{"formula": "CSe2", "sg": "#136", "case": "at 2 GPa, initial structure P41212", "xc": "PET-MAD-S 1.6+D3(BJ) (machine-learned potential)", "enthalpy relative to the P42/mnm structure [meV/atom]": -21.81}
{"formula": "CS2", "sg": "#60", "case": "P = 1.5 GPa", "xc": "PET-OMAD-S (machine-learned potential)", "remark": "doubtful: it includes the strain energy of another functional's geometry", "enthalpy relative to the P42/mnm structure [meV/atom]": -6.74}